Calculated properties

LuNbO3 (Ima2, No. 46) by DFT-HSE06 => computed direct band gap 2.24 eV, computed E_g (with SOC) 2.20 eV
Ga4Sb3As (I-42m) by r2SCAN+rVV10 => formation energy from the elements -0.2 eV atom⁻¹